DFT results

When Ru replacing Si (Ru$_{Si}$) in 3C-SiC in F-43m, #216 (global-minimum configuration found for each charge state) is calculated with HSE06 (remark: not checked against measurements), the lowest principal value of the elastic dipole (positive if it expands the crystal) (charge +1, Fermi level at the valence band top) is 5.6 eV, the middle principal value of the elastic dipole (positive if it expands the crystal) (charge +1, Fermi level at the valence band top) is 5.6 eV and the highest principal value of the elastic dipole (positive if it expands the crystal) (charge +1, Fermi level at the valence band top) is 7.4 eV.
When Ir on Si's site in zinc-blende SiGe in F-43m (an ordered alloy, in its lowest form at each charge) is calculated with HSE06 (remark: not checked against measurements), the lowest principal value of the elastic dipole (positive if it expands the crystal) (charge 0) is -3.1 eV, the middle principal value of the elastic dipole (positive if it expands the crystal) (charge 0) is -2.5 eV and the highest principal value of the elastic dipole (positive if it expands the crystal) (charge 0) is 4.9 eV.
We ran HSE06 on Se on O's site in bixbyite In2O3 in Ia-3 (in its lowest form at each charge) (remark: not checked against measurements) and found that its lowest principal value of the elastic dipole (positive if it expands the crystal) (charge 0) is 14.5 eV, its middle principal value of the elastic dipole (positive if it expands the crystal) (charge 0) is 17.6 eV and its highest principal value of the elastic dipole (positive if it expands the crystal) (charge 0) is 26.0 eV.
We ran DD-r²SCAN on Co on Ga's site in beta-Ga2O3 in C2/m (in its lowest form at each charge) (remark: the spin is unsure; not checked against measurements) and found that its lowest principal value of the elastic dipole (positive if it expands the crystal) (charge 0) is -3.8 eV, its middle principal value of the elastic dipole (positive if it expands the crystal) (charge 0) is -3.3 eV and its highest principal value of the elastic dipole (positive if it expands the crystal) (charge 0) is -3.2 eV.
When the F–F complex (F$_{N}$–F$_{N}$) in wurtzite GaN in P6$_{3}$mc, #186 (global-minimum configuration found for each charge state) is calculated with r2SCAN (remark: the pair may not be bound; not checked against measurements), the lowest principal value of the elastic dipole (positive if it expands the crystal) (charge +4, Fermi level at the valence band top) is 10.8 eV, the middle principal value of the elastic dipole (positive if it expands the crystal) (charge +4, Fermi level at the valence band top) is 24.6 eV and the highest principal value of the elastic dipole (positive if it expands the crystal) (charge +4, Fermi level at the valence band top) is 26.2 eV.
When the Mg–Si complex (Mg$_{Al}$–Si$_{Al}$) in 2H-AlN (global-minimum configuration found for each charge state) is calculated with HSE06 (remark: not checked against measurements), the lowest principal value of the elastic dipole (positive if it expands the crystal) (charge 0) is 0.5 eV, the middle principal value of the elastic dipole (positive if it expands the crystal) (charge 0) is 1.1 eV and the highest principal value of the elastic dipole (positive if it expands the crystal) (charge 0) is 2.6 eV.
We ran DD-r²SCAN on the In–Li complex (In$_{Si}$–Li$_{i}$) in Si-I (global-minimum configuration found for each charge state) and found that its lowest principal value of the elastic dipole (positive if it expands the crystal) (charge 0) is 9.6 eV, its middle principal value of the elastic dipole (positive if it expands the crystal) (charge 0) is 9.6 eV and its highest principal value of the elastic dipole (positive if it expands the crystal) (charge 0) is 12.0 eV.
We ran HSE06 on Au replacing Si (Au$_{Si}$) in beta-Si$_{3}$N$_{4}$ (global-minimum configuration found for each charge state) (remark: not checked against measurements) and found that its lowest principal value of the elastic dipole (positive if it expands the crystal) (charge -3, Fermi level at the valence band top) is 13.3 eV, its middle principal value of the elastic dipole (positive if it expands the crystal) (charge -3, Fermi level at the valence band top) is 25.2 eV and its highest principal value of the elastic dipole (positive if it expands the crystal) (charge -3, Fermi level at the valence band top) is 29.4 eV.
When interstitial H next to interstitial H in monoclinic ZrO2 in P21/c (in its lowest form at each charge) is calculated with HSE06 (remark: not checked against measurements), the lowest principal value of the elastic dipole (positive if it expands the crystal) (charge 0) is 2.8 eV, the middle principal value of the elastic dipole (positive if it expands the crystal) (charge 0) is 3.4 eV and the highest principal value of the elastic dipole (positive if it expands the crystal) (charge 0) is 7.2 eV.
We ran DD-r²SCAN on an O vacancy (V$_{O}$) in corundum (Al$_{2}$O$_{3}$) (global-minimum configuration found for each charge state) (remark: not checked against measurements) and found that its lowest principal value of the elastic dipole (positive if it expands the crystal) (charge 0) is -3.8 eV, its middle principal value of the elastic dipole (positive if it expands the crystal) (charge 0) is -1.2 eV and its highest principal value of the elastic dipole (positive if it expands the crystal) (charge 0) is -0.4 eV.
We ran HSEsol on Ag replacing Si (Ag$_{Si}$) in alpha-quartz SiO$_{2}$ in P3$_{2}$21, #154 (global-minimum configuration found for each charge state) (remark: the supercell may bias an open shell's anisotropy; not checked against measurements) and found that its lowest principal value of the elastic dipole (positive if it expands the crystal) (charge -2, Fermi level at the valence band top) is 0.4 eV, its middle principal value of the elastic dipole (positive if it expands the crystal) (charge -2, Fermi level at the valence band top) is 2.4 eV and its highest principal value of the elastic dipole (positive if it expands the crystal) (charge -2, Fermi level at the valence band top) is 9.2 eV.
When a F interstitial defect (F$_{i}$) in InGaZnO$_{4}$ in P2/m, #10 (ordered cations, ground-state configuration in each charge state) is calculated with HSE06 (remark: the same atoms are lower as another defect; the supercell may bias an open shell's anisotropy; not checked against measurements), the lowest principal value of the elastic dipole (positive if it expands the crystal) (charge +1, Fermi level at the valence band top) is 11.5 eV, the middle principal value of the elastic dipole (positive if it expands the crystal) (charge +1, Fermi level at the valence band top) is 14.4 eV and the highest principal value of the elastic dipole (positive if it expands the crystal) (charge +1, Fermi level at the valence band top) is 18.0 eV.